Calculated properties

Calculations on Hf2TiN2 (R3m) with PBEsol+DMFT yield a highest long-lived on-site d-electron moment in the paramagnetic (PM) phase of 0.086 Bohr magnetons, a largest unscreened (instantaneous) d-shell local moment of 1.430 Bohr magnetons and a quasiparticle mass enhancement of 1.051.
Calculations on tetragonal SrRhNiGa2 (I-4m2) with rVV10 yield a ΔEf of -0.52 eV per atom.